Computed values

PBEsol run on SiO2(101) (α-cristobalite, 4.9 single silanols/nm²), band of the symmetric C-H stretch of CH3 bonded to Si (3 modes per cell) at the reacting site before the step O-SiMe3* + [AlMe2(OiPr)]2 → O-Al2Me3(OiPr)2* + SiMe4 (earlier: SiMe3(NMe2) binds at O-H and loses NMe2 as HNMe2), cell area 1.6 nm² (remark: such values missed their lab check in r2SCAN+rVV10) finished: intensity-weighted average harmonic wavenumber = 2945 cm-1